Computed values

Be impurity in MoC (space group P$\bar{6}$m2, hexagonal) (chemical potentials bounded by the elemental phases or spontaneous vacancy formation, competing compounds not considered) was studied in RPBE on r²SCAN geometries (remark: the same calculation in r2SCAN missed its lab check), where its equilibrium activation energy of diffusion by Mo vacancies, from its most stable site (Mo-rich) equals 11.02 eV, its equilibrium activation energy of diffusion by C vacancies, from its most stable site (Mo-rich) equals 5.44 eV, its equilibrium activation energy of diffusion by Mo vacancies, from its most stable site (C-rich) equals 10.28 eV and its equilibrium activation energy of diffusion by C vacancies, from its most stable site (C-rich) equals 6.17 eV.

Dissolved Zr in Mo3Al (space group Pm-3n) (rich limits set by the pure elements or spontaneous vacancies, ignoring other compounds) was studied in optB86b-vdW on r²SCAN geometries (remark: the same calculation in r2SCAN missed its lab check; this route is in doubt), where its equilibrium activation energy of diffusion by Mo vacancies, from its most stable site (Mo-rich) equals 6.38 eV and its equilibrium activation energy of diffusion by Mo vacancies, from its most stable site (Al-rich) equals 6.07 eV.

Hf impurity in MoSi$_{2}$ (space group I4/mmm, tetragonal) (chemical potentials bounded by the elemental phases or spontaneous vacancy formation, competing compounds not considered) was studied in RPBE on r²SCAN geometries (remark: the same calculation in r2SCAN missed its lab check; may not be converged with the cell's size; this route is in doubt), where its equilibrium activation energy of diffusion by Mo vacancies, from its most stable site (Mo-rich) equals 9.28 eV and its equilibrium activation energy of diffusion by Mo vacancies, from its most stable site (Si-rich) equals 7.79 eV.

Dissolved Ni in Mo3Si (space group Pm-3n) (rich limits set by the pure elements or spontaneous vacancies, ignoring other compounds) was studied in DFT-r2SCAN (remark: this method missed its lab check; this route is in doubt), where its equilibrium activation energy of diffusion by Mo vacancies, from its most stable site (Mo-rich) equals 5.37 eV and its equilibrium activation energy of diffusion by Mo vacancies, from its most stable site (Si-rich) equals 3.50 eV.

Ga impurity in Mo$_{2}$C (space group Pbcn, orthorhombic) (chemical potentials bounded by the elemental phases or spontaneous vacancy formation, competing compounds not considered) was studied in RPBE on r²SCAN geometries (remark: the same calculation in r2SCAN missed its lab check), where its equilibrium activation energy of diffusion by Mo vacancies, from its most stable site (Mo-rich) equals 4.91 eV and its equilibrium activation energy of diffusion by Mo vacancies, from its most stable site (C-rich) equals 4.63 eV.